According to DFT (LDA), Zr2CoNiSi4 [Pm, No. 6] (under biaxial strain of -0.75% in the (001) plane) has a computed band gap of 0.00 eV.

At the DFT (r2SCAN) level, a sheet of Ga2SeS shows an E_vac − E_VBM of 5.72 eV.

According to DFT (r2SCAN), Mo3NbS8 [P-6m2, No. 187] (remark: doubtful) has an electronic density of states near the Fermi level (within about 0.4 eV) of 0.180 states/eV per atom.

At the PET-OMat-S (machine-learned potential) level, orthorhombic MgGeN2 [Pna21] shows a volume of 12.1 Å^3/atom.